DFT results

* gas-phase ion-pair formation e⁻ + Se(OH)(OiPr) → Se(OiPr)⁺ + OH⁻ + e⁻: r2SCAN-D4//ωB97X-D3(BJ) (remark: not checked against measurements) thermochemical threshold energy at 0 K 9.41 eV
* dissociative electron attachment to gas-phase ScH$_3$ yielding H⁻ and ScH$_2$: r2SCAN-D4//ωB97X-D3(BJ) (remark: not checked against measurements) thermochemical threshold energy at 0 K 2.23 eV
* gas-phase dissociative electron attachment e⁻ + HfMeCl2 → HfMeCl⁻ + Cl: B2GP-PLYP-D3(BJ)//ωB97X-D3(BJ) (remark: not checked against measurements) thermochemical threshold energy at 0 K 4.46 eV
* TaHF$_2$⁺ + H + 2e⁻ channel in electron ionization of gaseous TaH$_2$F$_2$: CCSD(T)//ωB97X-D3(BJ) (remark: not checked against measurements) thermochemical threshold energy at 0 K 11.20 eV
* gas-phase ion-pair formation e⁻ + HfCp2(OH)2 → HfCp(OH)2⁺ + Cp⁻ + e⁻: ωB97M-V//ωB97X-D3(BJ) (remark: not checked against measurements) thermochemical threshold energy at 0 K 7.76 eV
* gas-phase dissociative ionization e⁻ + AlMe(SiMe3) → Al(SiMe3)⁺ + CH3 + 2 e⁻: B2GP-PLYP-D3(BJ)//ωB97X-D3(BJ) (remark: not checked against measurements) thermochemical threshold energy at 0 K 8.61 eV
* the gas-phase dissociative electron attachment e⁻ + Ge(CH2SiMe3)Cl3 → Ge(CH2SiMe3)Cl2⁻ + Cl: ωB97M-V//ωB97X-D3(BJ) (remark: not checked against measurements) thermochemical threshold energy at 0 K 1.04 eV
* dissociative electron attachment to gas-phase HfOCl yielding O⁻ and HfCl: ωB97M-V//ωB97X-D3(BJ) (remark: not checked against measurements) thermochemical threshold energy at 0 K 5.83 eV
* the gas-phase dissociative ionization e⁻ + AlClBr2 → AlClBr + Br⁺ + 2 e⁻: B2GP-PLYP-D3(BJ)//ωB97X-D3(BJ) (remark: not checked against measurements) thermochemical threshold energy at 0 K 15.84 eV
* the gas-phase ion-pair formation e⁻ + NiCl2(cod) → NiCl2⁻ + cod⁺ + e⁻, cod: 1,5-cyclooctadiene: PBE0-D3(BJ)//ωB97X-D3(BJ) (remark: not checked against measurements) thermochemical threshold energy at 0 K 6.77 eV
* gas-phase dissociative electron attachment e⁻ + nBuNH2 → NH2CH2CH2 + C2H5⁻, parent molecule: butylamine: r2SCAN-D4//ωB97X-D3(BJ) (remark: not checked against measurements) thermochemical threshold energy at 0 K 3.76 eV
* electron-induced ion-pair dissociation of gaseous PbH$_3$ into H⁻ and a weakly bound PbH$_2$⁺ complex: PBE0-D3(BJ)//ωB97X-D3(BJ) (remark: not checked against measurements) thermochemical threshold energy at 0 K 7.52 eV
* electron-impact cleavage of gaseous [GaBr$_3$]2 into the monomer cation GaBr$_3$⁺, a neutral GaBr$_3$ monomer and 2 outgoing electrons: B2GP-PLYP-D3(BJ)//ωB97X-D3(BJ) (remark: not checked against measurements) thermochemical threshold energy at 0 K 11.40 eV
* formation of the MoBr$_4$⁺/Cl⁻ ion pair in electron collisions with free MoClBr$_4$ molecules: r2SCAN-D4//ωB97X-D3(BJ) (remark: not checked against measurements) thermochemical threshold energy at 0 K 6.66 eV
* gas-phase dissociative electron attachment e⁻ + MoCpMe → MoCp + CH3⁻: CCSD(T)//ωB97X-D3(BJ) (remark: not checked against measurements; some of this molecule's thresholds have a large triples correction) thermochemical threshold energy at 0 K 3.10 eV
* gas-phase dissociative electron attachment e⁻ + CF3CH=CHF → CF3⁻ + CHF=CH, parent molecule: (E)-1,3,3,3-tetrafluoropropene: B2GP-PLYP-D3(BJ)//ωB97X-D3(BJ) (remark: not checked against measurements) thermochemical threshold energy at 0 K 3.05 eV